Simulation summary

formula; space group; system; method; result
Ag1 In1 Ni4; F-43m; substitutional iron on the nickel site (Fe_Ni), site fraction 1/16; GGA-PBEsol; "density of states within about 0.4 eV of the Fermi level 1.009 states/eV per atom; spin polarisation near the Fermi level -4.75 %; net spin moment of the cell 3.305 μB; largest spin moment on one atom 2.572 μB"
Fe2SiGe; P4/mmm; -; r²SCAN; bulk modulus 238 GPa
Co4 Ge1 Si1; Pmc21; neutral germanium-on-cobalt antisite (Ge_Co) (next to 8 Co, 2 Ge and 3 Si), simulation box of 24 atoms; GGA-PBEsol; "density of states within about 0.4 eV of the Fermi level 0.894 states/eV per atom; spin polarisation near the Fermi level -14.21 %; net spin moment of the cell 4.567 μB; largest spin moment on one atom 0.737 μB"
Co1 Cu1 Ni1 O4; Imma; substitutional nitrogen on the oxygen site (N_O) (next to 1 Co, 1 Cu and 2 Ni), site fraction 1/16; r²SCAN; "lattice constant a 5.657 Å; lattice constant b 5.745 Å; lattice constant c 8.029 Å; mean distance from the doped site to its 4 nearest neighbours 1.867 Å; change in volume per atom 0.167 %"